First-principles data

Pb2ZrNbO6 (P4/mmm)
functional: PBEsol
formation energy: -2.27 eV/atom

Y2MnIrPb2 (P-4m2)
functional: RPBE
formation energy: -0.30 eV/atom

W4MoCAs4 (P3m1)
functional: PBE
formation energy: 0.15 eV/atom

La2WO6 (I-42m)
functional: PBE
formation energy: -2.97 eV/atom
experiment: La2WO6 (phase not stated): formation enthalpy -2807 kJ/mol

CdF2, sheet
functional: r2SCAN
formation energy: -2.34 eV/atom

NbMoTe4 (Cm)
functional: rev-vdW-DF2
formation energy: -0.35 eV/atom

Ga2Te5 (I4/m)
functional: PBEsol
formation energy: -0.21 eV/atom

ordered AlTe0.5Se0.5 (R3m)
functional: r²SCAN+D3(BJ)
formation energy: -0.59 eV/atom